Task: estimate the r²SCAN+rVV10 result for the reaction O-SnI3* + H2O → O-SnI2(OH)* + HI (co-reactant's ligand exchange; following O-H* + SnI4 → O-SnI3* + HI; the grafted Sn is bonded to one O and one OH of the surface) on hydroxylated bixbyite In2O3(111), OH_br density = 3.4 nm⁻² (br = bridging) (periodic surface cell, 1.78 nm²).
Answer: TS distance between the H and I atoms that become bonded 1.63 angstrom, TS distance between the Sn and O atoms that become bonded 2.01 angstrom, transition-state interatomic distance of the O–H bond broken in the reaction 2.20 angstrom, transition-state interatomic distance of the Sn–I bond broken in the reaction 5.07 angstrom and lower bound on the imaginary vibrational wavenumber of the transition state 24 cm-1